According to GGA-PBEsol, Ti45W30N25 (amorphous) (melt-and-quench method) (remark: its elements have begun to separate, so it may depend on the cell's size; a learned potential made the glass) has a minimum N–N interatomic distance of 2.45 Å, a shortest N–W distance of 1.94 Å, a shortest N–Ti distance of 1.86 Å, a minimum W–W interatomic distance of 2.42 Å, a shortest W–Ti distance of 2.44 Å and a minimum Ti–Ti interatomic distance of 2.49 Å.

At the HSE06 on r²SCAN geometries level, a Zn atom (bonded to 4 O at 1.99 to 2.02 Å) in amorphous Ga-Zn oxide (Ga:Zn = 1:5) (defect-free, quenched sample 4) (remark: such values missed their lab check; a learned potential made the glass) shows an electric quadrupole interaction constant C_Q(⁶⁷Zn) of -8.2 MHz.